First-principles data

Task: estimate the r²SCAN ΔSCF result for an In atom (with a share of the trapped electrons; neighbours O at 2.10, 2.13, 2.17 and 2.28 Å; nearest metal In at 2.83 Å; 4.34 Å from the defect) at interstitial H (charge -1; as a hydroxyl; nearest metals In at 2.4 Å, In at 2.7 Å, In at 2.7 Å, In at 2.7 Å and In at 2.8 Å) in amorphous InZnO_x (In/Zn = 5/1) (remark: not checked against measurements; a learned potential made the glass; it may ionize in a larger cell; metals trap two of the electrons, and in HSE06 such forms are almost never as stable as charge +1; without the cell's charged background, about 0.2 eV higher per unit of positive charge).
Answer: In 3d core-level shift (CLS) from the mean In binding energy in the pristine film -0.69 eV

Task: estimate the rev-vdW-DF2 result for the reaction Al(CH3CH(CH2)CH3)Br2* → AlBr2* + CH3CH(CH2)CH3* on Al-terminated Al3Ta(110) (remark: this method missed its lab check).
Answer: energy barrier for the surface reaction from the adsorbed initial state 0.54 eV and transition-state energy referenced to the vapor-phase reactant -1.69 eV

Task: estimate the BEEF-vdW on rescaled rev-vdW-DF2 geometries result for the PtSi(011) slab with one W atom substituted at the Pt site 1.0 Å below its Si-terminated surface (crystal axes b, a, c in order of increasing length) (remark: the same calculation in rev-vdW-DF2 missed its lab check on pure metals).
Answer: formation energy of substitutional W on the Pt site (referenced to the elemental solids) 2.07 eV and solute segregation energy (zero at the corresponding site 4.0 Å deep, negative where this site is more stable) 0.65 eV

Q: What does RPBE//rev-vdW-DF2 give for the reaction 2 IrSi(s) + IrCp(CO)2(g) → Ir3Si(s) + SiO2(s) + 23/4 C(s) + 5/4 CH4(g) (remark: this method missed its lab check, putting depositions too far uphill)?
A: The reaction energy from total electronic energies is -5.24 eV, the free energy change of the reaction at 200 °C, 1 bar of each gas is -4.69 eV, the free energy change of the reaction at 300 °C, 1 bar of each gas is -4.59 eV and the free energy change of the reaction at 400 °C, 1 bar of each gas is -4.47 eV.